DFT results

r2SCAN+rVV10 run on K6MnS4 (potassium manganese sulfide) (P6_3mc) finished: electron effective mass = 0.52 m₀